Calculated properties

VHfS4 (P2/m), isolated sheet, number of layers: 2 by LDA (remark: doubtful) → work function 5.83 eV
SrIn2 (P63/mmc), (10-10) surface, 8.7 Å thin film by PBEsol → work function 4.26 eV